DFT results

copper manganite in Fd-3m, cubic, uudd state
functional: HSE06 hybrid DFT
magnetic moment per atom: 0.00 Bohr magnetons per atom